Relaxed structures from a DFT study of the reaction O-H* + Sn(iPr)(NMe2)3 → O-Sn(iPr)(NMe2)2* + HNMe2 (first ligand exchange) on hydroxylated α-Al2O3(0001), with 15.3 bridging OH per nm²

They can include metastable forms, forms that only their symmetry keeps from distorting, and reference structures, such as a clean host or a free molecule. Many lattices were held, and may come from another functional. Learned potentials proposed many of the starting structures, and made any amorphous part.

A free molecule (9 C, 25 H, 3 N and 1 Sn atoms), relaxed in r2SCAN+rVV10:
38
pbc="F F F"
Sn -0.091 -0.041 0.053
C -2.383 1.241 -1.489
C -1.909 -0.163 -1.124
C -1.649 -1.015 -2.363
H -1.639 1.763 -2.1
H -3.309 1.195 -2.076
H -2.576 1.86 -0.609
H -2.663 -0.651 -0.496
H -0.885 -0.559 -3.002
H -2.561 -1.106 -2.966
H -1.308 -2.023 -2.115
C 2.28 0.128 -1.815
N 1.541 0.828 -0.788
C 1.599 2.267 -0.938
H 1.943 0.381 -2.837
H 3.35 0.381 -1.76
H 2.185 -0.954 -1.686
H 1.239 2.611 -1.925
H 0.996 2.758 -0.169
H 2.635 2.624 -0.834
C 0.748 1.46 2.531
N -0.378 1.19 1.66
C -1.626 1.105 2.388
H 0.865 0.711 3.335
H 0.628 2.44 3.018
H 1.677 1.485 1.955
H -2.457 0.88 1.712
H -1.852 2.066 2.876
H -1.62 0.336 3.181
C 1.884 -2.07 1.088
N 0.626 -1.929 0.383
C -0.306 -2.987 0.711
H 2.383 -3.006 0.797
H 1.765 -2.095 2.186
H 2.554 -1.242 0.84
H -1.255 -2.848 0.184
H 0.098 -3.964 0.405
H -0.529 -3.055 1.791

A slab (49 Al, 9 C, 46 H, 3 N, 84 O and 1 Sn atoms), relaxed in r2SCAN+rVV10 with the first 35 atoms held:
192
Lattice="12.5758 0 0 -6.2879 10.891 0 0 0 27.5" pbc="T T F"
Al 0.001 0 6
Al 8.085 1.556 6
Al 3.594 3.112 6
Al -0.897 4.668 6
Al 7.187 6.224 6
Al 2.696 7.78 6
Al -1.796 9.335 6
O 11.002 0.59 6.137
O 1.299 1.069 6.137
O 3.871 1.453 6.137
O 6.511 2.146 6.137
O 9.383 2.625 6.137
O -0.621 3.009 6.137
O 2.019 3.702 6.137
O 4.892 4.181 6.137
O 7.464 4.565 6.137
O -2.472 5.258 6.137
O 0.401 5.737 6.137
O 2.972 6.121 6.137
O 5.612 6.814 6.137
O -4.091 7.293 6.137
O -1.519 7.677 6.137
O 1.121 8.369 6.137
O 3.994 8.848 6.137
O 6.565 9.233 6.137
O -3.37 9.925 6.137
O -0.498 10.404 6.137
O 2.074 10.789 6.137
Al 5.391 1.038 7.002
Al 0.899 2.594 7.002
Al 8.984 4.149 7.002
Al 4.492 5.705 7.002
Al 0.001 7.261 7.002
Al -4.491 8.817 7.002
Al 3.594 10.373 7.002
Al 2.695 0.52 7.279
Al 10.781 2.074 7.279
Al 6.289 3.63 7.279
Al 1.798 5.187 7.279
Al -2.695 6.744 7.28
Al 5.391 8.299 7.279
Al 0.899 9.854 7.278
O 4.276 0.069 8.275
O 6.79 0.558 8.273
O 9.601 0.931 8.28
O -0.219 1.627 8.283
O 2.295 2.117 8.277
O 5.109 2.488 8.277
O 7.872 3.176 8.28
O 10.38 3.672 8.283
O 0.612 4.045 8.28
O 3.38 4.733 8.279
O 5.893 5.224 8.278
O 8.699 5.599 8.281
O -1.118 6.293 8.281
O 1.397 6.781 8.275
O 4.212 7.153 8.277
O 6.971 7.846 8.279
O -3.095 8.34 8.279
O -0.285 8.71 8.278
O 2.482 9.399 8.279
O 4.994 9.894 8.279
O -4.776 10.269 8.277
Al 8.088 1.55 9.146
Al -0.899 4.673 9.15
Al 2.697 7.773 9.146
Al 0.003 0.002 9.157
Al 3.595 3.11 9.15
Al 7.188 6.226 9.151
Al -1.799 9.339 9.153
Al 5.387 1.036 9.602
Al 0.893 2.601 9.609
Al 8.986 4.149 9.608
Al 4.494 5.7 9.605
Al -0.009 7.269 9.608
Al -4.489 8.822 9.608
Al 3.598 10.365 9.608
O -0.681 10.296 10.447
O 8.362 0.107 10.456
O 11.192 0.468 10.469
O 1.104 0.971 10.459
O 3.873 1.688 10.454
O 6.698 2.022 10.461
O 9.196 2.515 10.472
O -0.631 3.246 10.471
O 2.204 3.6 10.459
O 4.711 4.074 10.467
O 7.466 4.763 10.468
O -2.298 5.158 10.48
O 0.214 5.637 10.455
O 2.976 6.341 10.456
O 5.803 6.682 10.465
O 8.288 7.187 10.469
O -1.531 7.913 10.463
O 1.311 8.248 10.459
O 3.819 8.735 10.463
O 6.571 9.448 10.467
O -3.189 9.834 10.461
Al 2.697 0.553 11.387
Al 10.786 2.067 11.372
Al 6.292 3.6 11.385
Al 1.799 5.187 11.378
Al -2.706 6.79 11.414
Al 5.409 8.283 11.381
Al 0.891 9.826 11.388
Al 0.006 0.013 11.735
Al 8.058 1.524 11.709
Al 3.577 3.142 11.72
Al -0.915 4.725 11.708
Al 7.177 6.183 11.716
Al 2.687 7.793 11.71
Al -1.798 9.379 11.72
O 4.088 0.015 12.61
O 6.918 0.415 12.572
H 4.841 0.633 12.621
O 9.616 1.101 12.554
O -0.433 1.56 12.61
O 2.422 2.037 12.562
H 0.333 2.161 12.64
O 5.112 2.646 12.571
O 7.654 3.028 12.649
O 10.482 3.616 12.622
O 0.605 4.228 12.569
O 3.173 4.661 12.625
O 6.063 5.062 12.616
H 3.918 5.288 12.641
O 8.719 5.894 12.639
O -1.321 6.249 12.605
O 1.562 6.663 12.598
H -0.594 6.897 12.646
O 4.225 7.313 12.564
O 6.75 7.699 12.627
O -3.014 8.318 12.584
O -0.279 8.876 12.564
O 2.288 9.315 12.613
O 5.178 9.761 12.621
H 3.039 9.934 12.614
O -4.738 10.55 12.629
H 8.493 3.506 12.66
H 7.603 8.153 12.674
H -4.308 9.689 12.736
H 9.163 5.07 12.868
H 7.215 0.119 13.435
H 2.663 1.695 13.425
H -1.693 3.317 13.446
H 6.479 4.808 13.445
H 1.974 6.365 13.414
H 5.597 9.492 13.444
H 9.803 1.285 13.475
H 5.254 2.959 13.465
H 0.772 4.511 13.468
H 4.393 7.596 13.464
H -2.771 8.088 13.514
H -0.111 9.128 13.495
H 2.181 0.43 14.885
H 7.856 7.501 14.86
H 1.918 8.168 14.945
H 2.064 10.451 14.972
H 4.577 1.055 15.051
H 0.387 7.314 15.131
H -4.489 9.239 15.065
H -2.924 5.982 15.17
N -2.77 8.051 15.399
N 0.291 9.403 15.361
H 6.984 0.586 15.476
C 0.991 8.132 15.532
C -4.219 8.261 15.471
C 1.193 10.515 15.645
H 2.322 1.995 15.707
C 2.559 0.924 15.785
H -1.377 6.519 15.833
C -2.452 6.698 15.854
C 4.061 0.74 15.967
Sn -1.6 9.555 16.195
H -4.622 8.185 16.495
H 1.995 0.54 16.643
H 1.247 7.908 16.581
H 1.591 10.52 16.673
H -2.81 6.497 16.877
H 4.342 2.585 17.064
C 4.58 1.519 17.173
H 5.662 1.434 17.306
H 4.108 1.176 18.1
N -1.354 8.945 18.148
H -3.368 8.374 18.341
H 0.649 9.548 18.327
C -2.548 8.767 18.949
C -0.252 9.45 18.938
H -2.901 9.698 19.432
H -0.452 10.432 19.407
H -2.363 8.04 19.756
H -0.018 8.748 19.753

A slab (49 Al, 9 C, 46 H, 3 N, 84 O and 1 Sn atoms), relaxed in r2SCAN+rVV10 with the first 35 atoms held:
192
Lattice="12.5758 0 0 -6.2879 10.891 0 0 0 27.5" pbc="T T F"
Al 0.001 0 6
Al 8.085 1.556 6
Al 3.594 3.112 6
Al -0.897 4.668 6
Al 7.187 6.224 6
Al 2.696 7.78 6
Al -1.796 9.335 6
O 11.002 0.59 6.137
O 1.299 1.069 6.137
O 3.871 1.453 6.137
O 6.511 2.146 6.137
O 9.383 2.625 6.137
O -0.621 3.009 6.137
O 2.019 3.702 6.137
O 4.892 4.181 6.137
O 7.464 4.565 6.137
O -2.472 5.258 6.137
O 0.401 5.737 6.137
O 2.972 6.121 6.137
O 5.612 6.814 6.137
O -4.091 7.293 6.137
O -1.519 7.677 6.137
O 1.121 8.369 6.137
O 3.994 8.848 6.137
O 6.565 9.233 6.137
O -3.37 9.925 6.137
O -0.498 10.404 6.137
O 2.074 10.789 6.137
Al 5.391 1.038 7.002
Al 0.899 2.594 7.002
Al 8.984 4.149 7.002
Al 4.492 5.705 7.002
Al 0.001 7.261 7.002
Al -4.491 8.817 7.002
Al 3.594 10.373 7.002
Al 2.694 0.52 7.279
Al 10.781 2.074 7.279
Al 6.289 3.63 7.278
Al 1.798 5.187 7.278
Al -2.695 6.744 7.28
Al 5.391 8.299 7.279
Al 0.899 9.854 7.279
O 4.276 0.068 8.276
O 6.79 0.557 8.273
O 9.6 0.93 8.28
O -0.219 1.626 8.282
O 2.294 2.117 8.275
O 5.11 2.487 8.276
O 7.872 3.175 8.28
O 10.38 3.672 8.282
O 0.612 4.045 8.278
O 3.38 4.733 8.277
O 5.893 5.224 8.276
O 8.699 5.598 8.28
O -1.118 6.293 8.28
O 1.397 6.782 8.274
O 4.212 7.153 8.276
O 6.971 7.846 8.278
O -3.095 8.34 8.278
O -0.284 8.71 8.278
O 2.482 9.399 8.28
O 4.994 9.894 8.278
O -4.776 10.268 8.277
Al 8.087 1.55 9.148
Al 3.595 3.109 9.148
Al -0.899 4.673 9.148
Al 7.188 6.225 9.15
Al 2.698 7.773 9.146
Al 0.003 0.001 9.158
Al -1.798 9.339 9.153
Al 5.387 1.034 9.602
Al 0.892 2.599 9.608
Al 8.986 4.148 9.607
Al 4.494 5.7 9.604
Al -0.008 7.269 9.607
Al -4.489 8.821 9.607
Al 3.597 10.365 9.609
O -0.68 10.296 10.45
O 8.36 0.106 10.461
O 11.193 0.468 10.468
O 1.105 0.97 10.459
O 3.871 1.688 10.45
O 6.699 2.019 10.462
O 9.196 2.514 10.472
O -0.631 3.246 10.47
O 2.203 3.597 10.459
O 4.71 4.073 10.461
O 7.466 4.763 10.465
O -2.298 5.157 10.478
O 0.214 5.636 10.452
O 2.976 6.341 10.453
O 5.803 6.681 10.463
O 8.288 7.186 10.466
O -1.53 7.912 10.463
O 1.31 8.249 10.463
O 3.818 8.735 10.464
O 6.573 9.449 10.467
O -3.189 9.832 10.461
Al 2.697 0.552 11.386
Al 10.787 2.067 11.371
Al 6.292 3.602 11.38
Al 1.8 5.186 11.374
Al -2.708 6.788 11.41
Al 5.411 8.283 11.381
Al 0.891 9.826 11.395
Al 0.008 0.013 11.737
Al 8.058 1.524 11.714
Al 3.577 3.141 11.718
Al -0.915 4.724 11.706
Al 7.176 6.182 11.715
Al 2.689 7.793 11.709
Al -1.802 9.374 11.719
O 4.091 0.016 12.599
O 6.927 0.415 12.595
H 4.843 0.635 12.612
O 9.619 1.102 12.553
O -0.434 1.561 12.608
O 2.424 2.036 12.567
H 0.332 2.162 12.647
O 5.117 2.647 12.553
O 7.654 3.031 12.647
O 10.482 3.618 12.622
O 0.605 4.229 12.569
O 3.175 4.658 12.624
O 6.062 5.062 12.613
H 3.922 5.283 12.641
O 8.719 5.892 12.636
O -1.32 6.249 12.602
O 1.566 6.658 12.592
H -0.594 6.898 12.637
O 4.228 7.312 12.561
O 6.751 7.699 12.624
O -3.015 8.313 12.588
O -0.284 8.881 12.57
O 2.288 9.31 12.619
O 5.179 9.761 12.62
H 3.039 9.929 12.625
O -4.735 10.553 12.635
H 8.495 3.508 12.658
H 7.605 8.151 12.672
H -4.311 9.691 12.746
H 9.165 5.07 12.867
H 2.666 1.685 13.427
H -1.695 3.317 13.446
H 6.475 4.8 13.442
H 1.981 6.352 13.404
H 5.596 9.492 13.444
H 7.237 0.115 13.454
H 9.812 1.27 13.476
H 5.254 2.94 13.455
H 0.765 4.526 13.466
H 4.399 7.587 13.463
H -2.788 8.04 13.513
H -0.153 9.164 13.497
H 3.024 0.166 14.815
H 1.725 8.106 14.799
H 5.185 1.372 14.861
H 0.163 7.302 14.885
H 7.79 7.332 14.864
H -4.543 9.066 15.087
H -2.988 5.794 15.2
H 1.992 10.343 15.192
H 3.886 2.469 15.364
N -2.821 7.872 15.377
C 0.806 8.025 15.392
N 0.167 9.34 15.413
C -4.269 8.08 15.477
C 4.441 1.56 15.64
C 3.479 0.386 15.788
H 6.962 0.46 15.836
H -1.417 6.346 15.787
C -2.492 6.529 15.846
C 1.118 10.353 15.862
Sn -1.743 9.438 16.214
H 1.068 7.641 16.392
H 1.858 1.588 16.548
H 7.927 7.994 16.51
H 4.961 1.778 16.579
C 2.401 0.675 16.826
H -2.816 6.348 16.885
H 1.501 10.182 16.882
H -4.624 10.762 16.904
H 2.829 0.839 17.82
H 0.515 8.753 18.234
N -1.546 9.16 18.246
H -3.617 9.342 18.583
H -0.478 7.363 18.728
C -0.39 8.465 18.772
H -2.965 7.743 19.001
C -2.744 8.826 18.992
H -0.24 8.73 19.83
H -2.64 9.141 20.042
